First-principles data

With r2SCAN meta-GGA, we obtain for Hf₃RhAu₂Al₃ (space group P-62m, No. 189) an unscreened Drude plasma energy of 3.05 eV, a smallest principal Drude plasma energy ħω_p of 2.34 eV, a lowest plasmon energy of 15.91 eV, a solar absorptance α_s (opaque) of 47 %, a daylight transmittance of a 10 nm film of 28 % and a hyperbolic spectral bandwidth Δ(ħω) of 0.00 eV.

Calculations on CuInAl (space group P4/nmm, No. 129) with r2SCAN meta-GGA yield an unscreened Drude plasma energy of 7.67 eV, a smallest principal Drude plasma energy ħω_p of 7.17 eV, a lowest plasmon energy of 13.32 eV, a solar absorptance α_s (opaque) of 27 %, a daylight transmittance of a 10 nm film of 14 % and a hyperbolic spectral bandwidth Δ(ħω) of 0.00 eV.